BaCu2As2O8 in P21/c by DFT (r2SCAN) -> density 4.95 g/cm³, E_hull (compound itself excluded from the hull) 10 meV per atom, cohesive energy 4.52 eV atom⁻¹